DFT results

Calculations on *CH3CH2OH → *CH2CH2OH + *H on CH3*-precovered Ru(0001), 5.9 CH3* nm⁻² (supercell area of 1.02 nm²) with harmonic transition-state theory on optB88-vdW//rev-vdW-DF2 (remark: the same calculation in rev-vdW-DF2 missed its lab check on clean surfaces' barriers) yield a decadic logarithm of the forward rate coefficient in s⁻¹ at 200 °C of 3.9, a decadic logarithm of the forward rate coefficient in s⁻¹ at 300 °C of 5.3, a decadic logarithm of the forward rate coefficient in s⁻¹ at 400 °C of 6.3, a log10 of the reverse rate constant in s⁻¹ at 300 °C, per site at unit coverages of 4.7 and a log10 of the reactive sticking probability at 300 °C, assuming no blocking by the layer of -5.7.
Calculations on the elementary step cyclo[CCHCH(O)CHCH]* → cyclo[CCCHCH(O)CH]* + H* on the Ir(100) surface with harmonic transition-state theory on RPBE//rev-vdW-DF2 yield a decadic logarithm of the forward rate coefficient in s⁻¹ at 200 °C of 8.7, a decadic logarithm of the forward rate coefficient in s⁻¹ at 300 °C of 9.5, a decadic logarithm of the forward rate coefficient in s⁻¹ at 400 °C of 10.1 and a log10 of the reverse rate constant in s⁻¹ at 300 °C, per site at unit coverages of 8.1.
With harmonic transition-state theory on r2SCAN+rVV10//rev-vdW-DF2, we obtain for splitting of SiHCH3* into CH3* + SiH* on the mixed cobalt/silicon-terminated CoSi2(110) surface (remark: the same calculation in rev-vdW-DF2 missed its lab check on barriers) a decadic logarithm of the forward rate coefficient in s⁻¹ at 200 °C of 1.6, a decadic logarithm of the forward rate coefficient in s⁻¹ at 300 °C of 3.5, a decadic logarithm of the forward rate coefficient in s⁻¹ at 400 °C of 4.9 and a log10 of the reverse rate constant in s⁻¹ at 300 °C, per site at unit coverages of 2.5.
With harmonic transition-state theory on r2SCAN+rVV10//rev-vdW-DF2, we obtain for the reaction CH3C(O)O* + O* → CH2C(O)O* + OH* on Rh(100) (remark: the same calculation in rev-vdW-DF2 missed its lab check on barriers) a base-10 logarithm of the per-site forward rate constant in s⁻¹ at 200 °C and unit coverages of 2.5, a base-10 logarithm of the per-site forward rate constant in s⁻¹ at 300 °C and unit coverages of 3.9, a base-10 logarithm of the per-site forward rate constant in s⁻¹ at 400 °C and unit coverages of 4.9 and a log10 of the reverse rate constant in s⁻¹ at 300 °C, per site at unit coverages of 4.2.
Calculations on the reaction Al(N(CH3)2)Cl2* → AlCl2* + N(CH3)2* on Al-terminated NiAl(100) with harmonic transition-state theory on optB88-vdW//rev-vdW-DF2 (remark: the same calculation in rev-vdW-DF2 missed its lab check on barriers) yield a decadic logarithm of the forward rate coefficient in s⁻¹ at 200 °C of 5.1, a decadic logarithm of the forward rate coefficient in s⁻¹ at 300 °C of 6.6, a decadic logarithm of the forward rate coefficient in s⁻¹ at 400 °C of 7.7, a log10 of the reverse rate constant in s⁻¹ at 300 °C, per site at unit coverages of 8.7 and a log10 γ at 300 °C, γ = reaction probability per gas-surface collision of 0.0.
Calculations on H elimination from Mo((CH3)3CN)2Cl2* to Mo(CH3C(CH2)(CH3)N)((CH3)3CN)Cl2* + H* on the Al-covered (14.3 per nm²) (110) face of molybdenum (supercell area of 1.75 nm²) with harmonic transition-state theory on RPBE//rev-vdW-DF2 (remark: an adsorbed state may be short-lived; it may split as it lands; may be too fast, as any rise to the separated fragments isn't counted) yield a decadic logarithm of the forward rate coefficient in s⁻¹ at 200 °C of 2.7, a decadic logarithm of the forward rate coefficient in s⁻¹ at 300 °C of 4.4 and a decadic logarithm of the forward rate coefficient in s⁻¹ at 400 °C of 5.7.
With harmonic transition-state theory on optB88-vdW//rev-vdW-DF2, we obtain for the reaction CoCp(CO)2* → Co(CO)2* + (Cp)* on Co/Si-terminated CoSi(100) precovered with 1.9 (Cp) per nm² (supercell area of 1.56 nm²) (remark: the same calculation in rev-vdW-DF2 missed its lab check on clean surfaces' barriers; an adsorbed state may be short-lived; the barrier may be far too high, as the path may not begin at the reactant's lowest pose; may be too fast, as any rise to the separated fragments isn't counted) a decadic logarithm of the forward rate coefficient in s⁻¹ at 200 °C of 7.4, a decadic logarithm of the forward rate coefficient in s⁻¹ at 300 °C of 8.6 and a decadic logarithm of the forward rate coefficient in s⁻¹ at 400 °C of 9.4.